DFT results

Compound & Space group & System & Method & Conduction band minimum below the vacuum level [eV] \\
\hline
CSi$_3$ & No. 156 & (11$\bar{2}$0) surface plane, 6.8 Å film & GGA-PBE & 4.50 \\